{"formula": "bcc-Mo bicrystal, asymmetric Σ23 (5 1̄4 3)/(5̄ 1̄3 6), 40.5°, with O interstitial at the boundary", "case": "86 sites prescreened with a machine-learned potential, this one at rank 54 from the most stable, 0.66 solute atoms per square nanometre", "xc": "RPBE", "remark": "not checked against measurements", "ΔE_seg (reference: solute at its most stable site in bulk Mo, negative = favourable) [eV]": -1.15}